{"compound": "Ac2SiI2", "space_group": "P-3m1", "system": "+1% biaxial strain in the (0001) plane", "method": "rMS-RPBEl", "electron effective mass [electron masses]": 0.36}